First-principles data

r2SCAN+rVV10 gives Cu3BSe4 (#121) a volume of 18.3 Å³ per atom.
a hydrogen-like model (on r2SCAN+rVV10's band mass) gives an interstitial Al atom (Al_i) in CdGaSbTe (#160) (remark: a hydrogen-like estimate) a defect's donor level, below the conduction-band bottom of 0.00 eV.
r2SCAN gives Zr6Ti12O (#166) a surface energy of the lowest termination of the easiest face of 1.93 J/m² and a work function of the lowest termination of the easiest face of 3.84 eV.
r2SCAN gives a (210) slab of hafnium dodecaboride (HfB12) (#225) a surface energy of 2.85 J/m².
r2SCAN gives LiGd4Pd2Sb (I4/mcm) a bulk modulus of 60 GPa.
r2SCAN+rVV10 predicts that BiInTe2 (#160) has a shear modulus of 14 GPa and a Young's modulus of 36 GPa.
r2SCAN gives Sc4TaN5 (#87) a bulk modulus of 242 GPa.
r2SCAN gives Rh3Sn7 (Im-3m) an energy of formation of -0.34 eV per atom.
HSE06 gives Li3SnB5O10 (P-1) a computed band gap of 4.90 eV.
r2SCAN+rVV10 gives a (11-3) slab of TlAuBr4 (#15) a surface energy of 0.23 J/m².
a hydrogen-like model (on r2SCAN+rVV10's band mass) predicts that Tl on the Cd site (Tl_Cd) in HgCd2S3 (#9) (remark: a hydrogen-like estimate) has a defect's donor level, below the conduction-band bottom of 0.01 eV and a defect's deepest level, from the nearer band edge of 0.01 eV.
r2SCAN gives the (10-10) surface of CaGa2P2 (P63/mmc) a work function of 3.53 eV.